Computed values

Within scalar-relativistic ωB97M-V, the Ca + Tc system (two neutral atoms in free space) (lowest-energy state found, with respect to the isolated atoms) (remark: not checked against measurements) is found to have an interaction energy ΔE_int at 2 Å of 0.525 eV and an interaction energy ΔE_int at 2.2 Å of -0.100 eV.
Within scalar-relativistic PBE0, the Ag + Hg system (two neutral atoms in free space) (lowest-energy state found, with respect to the isolated atoms) (remark: not checked against measurements) is found to have an interaction energy ΔE_int at 0.4 Å of 8316.8 eV, an interaction energy ΔE_int at 0.45 Å of 5797.6 eV, an interaction energy ΔE_int at 0.5 Å of 4170.6 eV, an interaction energy ΔE_int at 0.6 Å of 2316.2 eV, an interaction energy ΔE_int at 0.7 Å of 1336.4 eV and an interaction energy ΔE_int at 0.8 Å of 789.9 eV.
Within scalar-relativistic PBE0, an isolated pair of neutral Fe and Co atoms (lowest electronic state found, relative to the separate atoms) (remark: not checked against measurements) is found to have an interaction energy ΔE_int at 1.2 Å of 20.56 eV, an interaction energy ΔE_int at 1.3 Å of 12.59 eV, an interaction energy ΔE_int at 1.4 Å of 7.413 eV, an interaction energy ΔE_int at 1.5 Å of 4.270 eV, an interaction energy ΔE_int at 1.6 Å of 2.212 eV and an interaction energy ΔE_int at 1.8 Å of 0.010 eV.
an isolated pair of neutral F and Ir atoms (lowest electronic state found, relative to the separate atoms) was studied in scalar-relativistic LDA (remark: not checked against measurements), where its interaction energy ΔE_int at 0.2 Å equals 10760.6 eV, its interaction energy ΔE_int at 0.25 Å equals 6630.1 eV, its interaction energy ΔE_int at 0.3 Å equals 4265.8 eV, its interaction energy ΔE_int at 0.35 Å equals 2839.6 eV, its interaction energy ΔE_int at 0.4 Å equals 1964.9 eV and its interaction energy ΔE_int at 0.45 Å equals 1401.2 eV.